The (001) facet of Co5Pt2 [C2/m, #12] (17.1 Å film) was studied in hybrid DFT (HSE06), where its N(E) within ~0.2 eV of EF equals 0.274 states/eV per atom, its spin polarization P close to the Fermi level equals -17.37 % and its max. atomic spin moment ms equals 2.369 μB.